{"compound": "LaTiSnO6", "space_group": "I-4", "method": "MACE-MPA-0 (machine-learned potential)", "remark": "doubtful: the cell and its end members may not have kept one structure", "enthalpy of mixing ΔH_mix from the I-42m end members LaTi2O6 and LaSn2O6 [meV/atom]": 8.631}